Calculated properties

Within PBEsol ΔSCF on r2SCAN geometries, F on O's site next to Mg on Si's site in α-quartz SiO2 (P3221) (charge -1, atom: Mg with 3 O at 1.84 to 1.86 Å and 1 F at 2.04 Å, part of the defect) (remark: such values missed their lab check, which had only other elements; the frozen core may make Mg's shifts 10 to 20% too large) is found to have a core-level Mg 2p binding-energy shift (relative to Mg on Si's site at charge -2) of 1.85 eV. The magnesium–nitrogen complex (Mg_Hf–N_O) in HfZrO4 (Pc) (polar orthorhombic phase, Hf and Zr in alternate (001) planes, charge -1, on the O site with 2 Hf at 2.04 to 2.14 Å and 1 Zr at 2.17 Å, atom: Mg with 6 O at 1.97 to 2.45 Å and 1 N at 2.27 Å, part of the defect) was studied in HSE06 ΔSCF on r2SCAN geometries (remark: such values missed their lab check, which had only other elements; the frozen core may make Mg's shifts 10 to 20% too large), where its core-level Mg 2p binding-energy shift (relative to Mg on Hf's site at charge -2) equals -0.17 eV. The hydrogen interstitial in B1 MgO (charge +1, atom: Mg with 1 H at 1.93 Å and 6 O at 1.97 to 2.29 Å, 1.9 Å from the defect) was studied in r2SCAN ΔSCF (remark: such values missed their lab check, which had only other elements; the frozen core may make Mg's shifts 10 to 20% too large), where its core-level Mg 2p binding-energy shift (relative to the perfect crystal) equals 0.69 eV, its initial-state part of the Mg 2p shift (relative to the perfect crystal) equals 0.72 eV and its final-state (screening) part of the Mg 2p shift (relative to the perfect crystal) equals -0.03 eV. Within HSE06 ΔSCF on r2SCAN geometries, the magnesium–oxygen complex (Mg_Si–O_i) in beta-Si3N4 (charge -2, atom: Mg with 4 N at 1.94 to 2.02 Å and 1 O at 2.04 Å, part of the defect) (remark: such values missed their lab check, which had only other elements; the frozen core may make Mg's shifts 10 to 20% too large) is found to have a core-level Mg 2p binding-energy shift (relative to Mg on Si's site at charge -2) of 0.25 eV. The magnesium–vacancy complex (Mg_Ga–V_O) in monoclinic Ga2O3 (charge -1, on the O site with 3 Ga at 1.84 to 1.94 Å and the Ga site with 6 O at 1.94 to 2.07 Å, atom: Mg with 5 O at 1.97 to 2.09 Å, part of the defect) was studied in r2SCAN ΔSCF (remark: such values missed their lab check, which had only other elements; the frozen core may make Mg's shifts 10 to 20% too large), where its core-level Mg 2p binding-energy shift (relative to Mg on Ga's site at charge -1) equals 0.45 eV, its initial-state part of the Mg 2p shift (relative to Mg on Ga's site at charge -1) equals 0.56 eV and its final-state (screening) part of the Mg 2p shift (relative to Mg on Ga's site at charge -1) equals -0.11 eV. Within r2SCAN ΔSCF, Al on Zn's site next to Mg on Zn's site in wurtzite ZnO (P63mc) (charge +1, atom: Mg with 4 O at 1.95 to 2.01 Å, part of the defect) (remark: such values missed their lab check, which had only other elements; the frozen core may make Mg's shifts 10 to 20% too large) is found to have a core-level Mg 2p binding-energy shift (relative to Mg on Zn's site at charge 0) of 0.61 eV, an initial-state part of the Mg 2p shift (relative to Mg on Zn's site at charge 0) of 0.58 eV and a final-state (screening) part of the Mg 2p shift (relative to Mg on Zn's site at charge 0) of 0.03 eV. The magnesium–hydrogen complex (Mg_Zn–H_i) in InGaZnO4 (P2/m) (Ga and Zn ordered in rows, charge +1, atom: Mg with 5 O at 1.94 to 2.16 Å, part of the defect) was studied in HSE06 ΔSCF on r2SCAN geometries (remark: such values missed their lab check, which had only other elements; the frozen core may make Mg's shifts 10 to 20% too large), where its core-level Mg 2p binding-energy shift (relative to Mg on Zn's site at charge 0) equals 0.67 eV. Within r2SCAN ΔSCF, the magnesium–hydrogen complex (Mg_Hf–H_i) in m-HfO2 (charge -1, atom: Mg with 7 O at 2.07 to 2.50 Å and 1 H at 2.09 Å, part of the defect) (remark: such values missed their lab check, which had only other elements; the frozen core may make Mg's shifts 10 to 20% too large) is found to have a core-level Mg 2p binding-energy shift (relative to Mg on Hf's site at charge -2) of 0.40 eV, an initial-state part of the Mg 2p shift (relative to Mg on Hf's site at charge -2) of 0.43 eV and a final-state (screening) part of the Mg 2p shift (relative to Mg on Hf's site at charge -2) of -0.03 eV. The magnesium–vacancy complex (Mg_Zr–V_O) in m-ZrO2 (charge 0, on the O site with 3 Zr at 2.05 to 2.16 Å, atom: Mg with 6 O at 2.03 to 2.28 Å, part of the defect) was studied in PBEsol ΔSCF on r2SCAN geometries (remark: such values missed their lab check, which had only other elements; the frozen core may make Mg's shifts 10 to 20% too large), where its core-level Mg 2p binding-energy shift (relative to Mg on Zr's site at charge -2) equals 0.38 eV.